DFT results

HSE06 on r2SCAN geometries predicts that an O atom (bonded to 2 In and 1 Ga; 3.08 Å from the defect) at interstitial H (charge +1; as a hydroxyl; nearest metals Ga at 2.3 Å, Ga at 2.4 Å, In at 2.6 Å, Ga at 3.0 Å and Ga at 3.0 Å) in amorphous InGaZnO₄ quenched at 3 K/ps (remark: such values missed their lab check; a learned potential made the glass) has a ¹⁷O quadrupolar coupling constant C_Q of 6.27 MHz.

r2SCAN+rVV10 gives the reaction Si-O + H2O → Si-OH + H-O of one molecule with one Si-O bond in ordinary-density a-SiO₂ constructed with a bond-switching algorithm (attack at the Si of one SiO4 unit, 1.62 Å bond taken as typical, leaving O shared by 2 Si with a bridging angle of 157°) (remark: the glass is a bond-switching model; rough, as the saddle's unstable mode wasn't resolved) a ZPE(TS) − ZPE(free gas) − ZPE(empty glass) of 0.05 eV.